DFT results

ordered In0.5Al0.125Ga0.375S0.5Se0.5 (Pm)
functional: PBE+rVV10L
remark: doubtful: it includes the strain energy of another functional's geometry
E_mix (ref. InGaSSe and InAlSSe, both Pm): -4.835 meV per atom